Simulation summary

- ZrTi₂TaN₄ [No. 10], Sn-for-Zr substitution (Sn(Zr)), 1/4 substitution: GGA-PBEsol N(E) within ~0.4 eV of E_F 0.411 states/eV per atom
- RhCo₇ [No. 187]: HSE06 hybrid DFT N(E) within ~0.4 eV of E_F 0.289 states/eV per atom, spin polarization ratio near the Fermi energy -33.93 %, maximum local spin moment 2.081 Bohr magnetons